Computed values

At the GGA-PBEsol level, Al3GaSi2O10 in Pnn2 shows an electron effective mass m* of 0.42 mₑ.